Computed values

[transition-state theory on optB88-vdW//r2SCAN+rVV10] methylated a-SiO₂ (SiOCH model) with 2.8 Si-CH₃ and 1.4 OH per nm², reaction O-H* + Ru(EtCp)(dmpd) → O-Ru(EtCp)* + Hdmpd (Ru(EtCp)(dmpd) = (2,4-dimethylpentadienyl)(ethylcyclopentadienyl)ruthenium) at a full inhibitor layer of butylphosphonic acid (bound by BuPO3H2 + OH* → PC4H10O3* + H2O; 0.7 per nm²), 10 Pa gas pressure, 1.45 nm² cell (remark: not checked against measurements; from a constrained structure, not a true saddle; one patch of a glass that a learned potential made; the slab may have a lower form; the top may be a constrained point on the way into the layer; with estimated vibrations): log k (base 10, k in s⁻¹) for the surface reaction from the adsorbed state at 250 °C = -6.0
[r2SCAN+rVV10] bare cubic TaN(100), distorted, 3-hexyne adsorbed, 1.54 nm² surface unit cell (remark: a structure isn't fully relaxed; the ideal slab's distortion is peculiar to this cell): change in surface dipole moment per simulation cell upon adsorption (positive when its positive end faces outward) = 0.24 e Å, Δφ on adsorption = -0.29 eV, zero-point energy correction to the adsorption energy = 0.01 eV, harmonic entropy change of adsorption, ΔS_ads(250 °C, 1 bar) = -192 J/(mol K)
[transition-state theory on rev-vdW-DF2//r2SCAN+rVV10] bare Ru(0001) surface, reaction Ru(acac)2(CO)2 → Ru(acac)(CO)2* + acac* (Ru(acac)2(CO)2 = bis(acetylacetonato)dicarbonylruthenium) at a full inhibitor layer of butanethiol (bound by BuSH → C4H9S* + ½ H2; 5.7 per nm²), 10 Pa gas pressure, 1.57 nm² cell (remark: not checked against measurements; a structure isn't fully relaxed; a surface atom is drawn up, over an unknown barrier; from a constrained structure, not a true saddle; the final products' energy is unknown; with estimated vibrations): log₁₀ of the net reaction rate per surface site (s⁻¹) at 150 °C, side reactions ignored = -93.3, log₁₀ of the net reaction rate per surface site (s⁻¹) at 250 °C, side reactions ignored = -76.1, log₁₀ of the net reaction rate per surface site (s⁻¹) at 350 °C, side reactions ignored = -64.5
[optB88-vdW//r2SCAN+rVV10] amorphous HfO2 with 6.7 F per nm², MoOCl4 adsorbed, 1.19 nm² cell (remark: not checked against measurements; one patch of a glass that a learned potential made; the slab has a lower form): adsorption energy for molecular (undissociated) adsorption, negative if favorable = -1.55 eV
[r2SCAN+rVV10] bare Cu(111), hydridodimethylaluminium adsorbed on a full inhibitor layer of aniline (bound by aniline → C6H6N* + ½ H2; 5.4 per nm²), less one molecule per cell,, 1.48 nm² cell (remark: not checked against measurements): adsorption energy for molecular (undissociated) adsorption, negative if favorable = -0.59 eV
[transition-state theory on rev-vdW-DF2//r2SCAN+rVV10] a-WO₃ with 4.1 OH/nm² (W native oxide model), H2O adsorbed on a full inhibitor layer of butylphosphonic acid (bound by BuPO3H2 + OH* → PC4H10O3* + H2O; 1.4 per nm²), 1.46 nm² surface unit cell (remark: r2SCAN+rVV10 missed its lab check on layers' densities and losses; one patch of a glass that a learned potential made): Arrhenius desorption activation energy of the intact molecule at 250 °C = 0.50 eV, log10 k_des (k_des in s⁻¹) for desorption of the intact molecule at 150 °C = 10.5, log10 k_des (k_des in s⁻¹) for desorption of the intact molecule at 250 °C = 11.6, log10 k_des (k_des in s⁻¹) for desorption of the intact molecule at 350 °C = 12.4, log10 k_des (k_des in s⁻¹) for desorption of the intact molecule at 450 °C = 12.9
[optB88-vdW//r2SCAN+rVV10] Si₀.₅Ge₀.₅(100)-(2×1):H (1 H per dimer atom), reaction Ge-H* + MoO2Cl2 → Ge-(MoO2Cl2·H)*, 1.22 nm² surface unit cell (remark: not checked against measurements; one random arrangement of the alloy): energy of the adsorbed products relative to the separated reactants = -0.25 eV
[HSE06-D3(BJ)//r2SCAN+rVV10] silicon (100)-(2×1) surface in which every dimer carries one OH group and one hydrogen atom (OH always on the same side of the row), reaction Si-H* + MoCl5 → Si-Cl* + MoHCl4, 1.18 nm² surface unit cell (remark: not checked against measurements): energy of the adsorbed products relative to the separated reactants = -1.05 eV, reaction energy from the separated reactants to the separated products = -0.38 eV, gaseous product desorption energy = 0.67 eV
[transition-state theory on rev-vdW-DF2//r2SCAN+rVV10] bare TiN(100) surface, reaction Ru(tmm)(CO)3 → Ru(tmm)(CO)2* + CO* (Ru(tmm)(CO)3 = tricarbonyl(trimethylenemethane)ruthenium) at a full inhibitor layer of methanesulfonic acid (bound by MeSO3H → CH3SO3* + ½ H2; 5.6 per nm²), less one molecule per cell,, 10 Pa gas pressure, 1.78 nm² cell (remark: not checked against measurements; its electronic state is in doubt; the product can fall back, so it assumes a further step that takes 1 s; with estimated vibrations): log₁₀ of the net reaction rate per surface site (s⁻¹) at 150 °C, side reactions ignored = -17.7, log₁₀ of the net reaction rate per surface site (s⁻¹) at 250 °C, side reactions ignored = -16.9, log₁₀ of the net reaction rate per surface site (s⁻¹) at 350 °C, side reactions ignored = -16.3
[r2SCAN+rVV10] disordered RuO2 layer on Ru(0001), with 3.8 OH per nm² (a model of ruthenium's native oxide), carrying the product of O-H* + MoOCl4 → O-MoOCl3* + HCl, reaction MoOCl3* + H2 → MoHOCl2* + HCl, 1.57 nm² surface unit cell (remark: not checked against measurements; one patch of a glass that a learned potential made): activation barrier from the adsorbed state = 1.02 eV, apparent barrier (transition state vs. separated reactants) = 0.89 eV, energy of the adsorbed products relative to the separated reactants = 0.76 eV, reaction energy from the separated reactants to the separated products = 1.02 eV, gaseous product desorption energy = 0.26 eV
[transition-state theory on rev-vdW-DF2//r2SCAN+rVV10] bare W(110) surface, reaction [C7H5O2]* + MoCl5 → Cl* + [C7H5O2]MoCl4* at a full inhibitor layer of benzoic acid (bound by PhCOOH → C7H5O2* + ½ H2; 2.0 per nm²), 10 Pa gas pressure, 1.48 nm² cell (remark: not checked against measurements; from a constrained structure, not a true saddle; with estimated vibrations): Arrhenius activation energy referenced to the adsorbed state at 400 °C = 0.60 eV, log k (base 10, k in s⁻¹) for the surface reaction from the adsorbed state at 400 °C = 8.7, log10 of the reverse rate constant in s⁻¹ at 400 °C = 9.0, log10(r_fwd / s⁻¹) per site at 400 °C, reverse reaction neglected = 4.0
[transition-state theory on r2SCAN+rVV10] amorphous MoO3 with 4.1 OH per nm² (a model of molybdenum's native oxide), reaction O-[C4H12NSi]* + Hf(NMe2)4 → O-Hf(NMe2)3* + [C4H12NSi]NMe2 (Hf(NMe2)4 = tetrakis(dimethylamido)hafnium) at a full inhibitor layer of bis(dimethylamino)dimethylsilane (bound by SiMe2(NMe2)2 + H* → SiC4H12N* + C2H7N; 2.0 per nm²), less one molecule per cell,, 1.46 nm² cell, gas at 10 Pa (remark: not checked against measurements; a structure isn't fully relaxed; from a constrained structure, not a true saddle; its electronic state is in doubt; may be too low, as electrons probably enter the slab's coarsely sampled conduction band; one patch of a glass that a learned potential made; with estimated vibrations): log10 of the prefactor of the reaction from the adsorbed state in s⁻¹ at 250 °C = 13.4, log k (base 10, k in s⁻¹) for the surface reaction from the adsorbed state at 250 °C = -6.5
[transition-state theory on rev-vdW-DF2//r2SCAN+rVV10] wurtzite CoO(0001) with 5.7 bridging OH per nm² (a model of native cobalt oxide), H2O adsorbed on a full inhibitor layer of (dimethylamino)trimethylsilane (bound by SiMe3(NMe2) + H* → SiC3H9* + C2H7N; 2.8 per nm²), 1.40 nm² surface unit cell (remark: r2SCAN+rVV10 missed its lab check on layers' densities and losses; includes a rearrangement of the surface; this method nearly closes the oxide's gap): log10 k_des (k_des in s⁻¹) for desorption of the intact molecule at 150 °C = 12.7
[transition-state theory on optB88-vdW//r2SCAN+rVV10] β-Si3N4(0001) with 6.0 OH and 6.0 NH per nm², carrying the product of O-H* + Mo(PhEt)2 → O-Mo(PhEt)(PhEt·H)*, reaction Mo(PhEt)(PhEt·H)* + H2 → MoH(PhEt)* + PhEt·H2, 10 Pa gas pressure, 1.50 nm² cell (remark: not checked against measurements; a higher saddle may lie on the way; a lower path may exist; the reference surface relaxed to a lower form; the slab has a lower form; the surface rearranged as it relaxed; with estimated vibrations): Arrhenius activation energy referenced to the adsorbed state at 250 °C = 1.00 eV, log k (base 10, k in s⁻¹) for the surface reaction from the adsorbed state at 250 °C = 1.4, log10 of the reverse rate constant in s⁻¹ at 250 °C = 10.5, log10 γ (γ = reaction probability per collision) at 250 °C = -11.2
[HSE06-D3(BJ)//r2SCAN+rVV10] hydroxylated m-ZrO₂(1̄11) slab carrying 4.5 bridging OH per nm², reaction [C2H5O]* + Ru(tmm)(CO)3 → [C2H5O]Ru(tmm)(CO)2* + CO (Ru(tmm)(CO)3 = tricarbonyl(trimethylenemethane)ruthenium) at a full inhibitor layer of ethanol (bound by EtOH + OH* → C2H5O* + H2O; 4.5 per nm²), 1.33 nm² surface unit cell (remark: not checked against measurements; an unconfirmed saddle): apparent barrier (transition state vs. separated reactants) = 1.69 eV, activation barrier from the adsorbed state = 2.26 eV
[transition-state theory on r2SCAN+rVV10] a-Al₂O₃ surface covered with fluorine at 7.2 atoms/nm², reaction Ru(tmm)(CO)3 → Ru(tmm)(CO)2* + CO (Ru(tmm)(CO)3 = tricarbonyl(trimethylenemethane)ruthenium) at a full inhibitor layer of (dimethylamino)trimethylsilane (bound by SiMe3(NMe2) → SiMe3(NMe2)*; 0.9 per nm²), 10 Pa gas pressure, 1.11 nm² cell (remark: not checked against measurements; one patch of a glass that a learned potential made; the slab has a lower form; with estimated vibrations): Arrhenius activation energy referenced to the adsorbed state at 250 °C = 1.82 eV, log10 of the prefactor of the reaction from the adsorbed state in s⁻¹ at 250 °C = 13.9, log k (base 10, k in s⁻¹) for the surface reaction from the adsorbed state at 250 °C = -3.7, log10 of the reverse rate constant in s⁻¹ at 250 °C = 12.9, log10 γ (γ = reaction probability per collision) at 250 °C = -13.6
[rev-vdW-DF2//r2SCAN+rVV10] CoSi₂(111) (bare, Si-Co-Si termination), tricarbonyl(trimethylenemethane)ruthenium adsorbed on a full inhibitor layer of (dimethylamino)trimethylsilane (bound by SiMe3(NMe2) → SiC5H14N* + H*; 2.7 per nm²), less one molecule per cell,, 1.10 nm² surface unit cell (remark: not checked against measurements): adsorption energy for molecular (undissociated) adsorption, negative if favorable = -0.65 eV